Computed values

rev-vdW-DF2 predicts that the (110) surface plane of Sc-Ti-Ir-Ni compound ScTiIrNi in F-43m, no. 216 (6.6 Å film) has a N(E) within ~0.2 eV of E_F of 0.894 states/eV per atom.

BEEF-vdW predicts that the (010) surface plane of Sc5BiSe4 (scandium bismuth selenide) in Immm, no. 71 (8.3 Å film) has a N(E) within ~0.2 eV of E_F of 0.586 states/eV per atom.

PBEsol predicts that SmRh2B2C in I4/mmm, no. 139 has a N(E) within ~0.2 eV of E_F of 1.576 states/eV per atom, a spin polarization ratio near the Fermi energy of 75.34 % and a maximum spin magnetic moment on a single atom of 5.222 Bohr magnetons.

r2SCAN+D4+SOC predicts that the (10-10) surface of YbAuSb in P63mc (4.0 Å film) (remark: doubtful: the average over energy may be far from the value at the Fermi level itself, and can even change the other way) has a N(E) within ~0.2 eV of E_F of 3.225 states/eV per atom.

PBEsol predicts that NbPdGa in I4mm has a N(E) within ~0.2 eV of E_F of 0.390 states/eV per atom, an average v_F of 5.029 10⁵ m/s, an isotropic shear modulus μ (Hill approximation) of 76.90 GPa, a modulus of elasticity (Hill average) of 202.9 GPa, an elastic stiffness c11 of 278.9 GPa and an elastic stiffness c12 of 124.5 GPa.

HSE06 gives the (100) surface of Pd3InSn in C2/m (4.9 Å film) (remark: doubtful) a N(E) within ~0.2 eV of E_F of 0.507 states/eV per atom.

optB86b-vdW gives the (110) surface plane of Co-Ga compound Co7Ga3 in C2/m, no. 12 (7.6 Å film) a N(E) within ~0.2 eV of E_F of 1.165 states/eV per atom, a spin polarization ratio near the Fermi energy of -61.30 % and a maximum spin magnetic moment on a single atom of 1.753 Bohr magnetons.

r2SCAN+rVV10 predicts that HfGa2-type TiAl2(001) surface (6.0 Å film) has a N(E) within ~0.2 eV of E_F of 0.390 states/eV per atom.

vdW-DF-C09 gives Zr4Sb2AsP(11-20) surface in P-3m1, no. 164 (5.7 Å film) a N(E) within ~0.2 eV of E_F of 0.404 states/eV per atom.

GAM gives rock-salt CeO(001) surface (14.8 Å film) a N(E) within ~0.2 eV of E_F of 4.794 states/eV per atom.

PBEsol gives the Ta-Pt compound TaPt2 in Immm, no. 71 a N(E) within ~0.2 eV of E_F of 0.503 states/eV per atom, an average v_F of 6.281 10⁵ m/s, an isotropic shear modulus μ (Hill approximation) of 122.4 GPa, a modulus of elasticity (Hill average) of 321.1 GPa, a VRH Poisson's ratio of 0.312 and a v_L (polycrystal) of 4.693 km s⁻¹.

LDA gives a 2D slab of TaWS3Se in Cm, no. 8 (3 layers) a N(E) within ~0.2 eV of E_F of 0.502 states/eV per atom.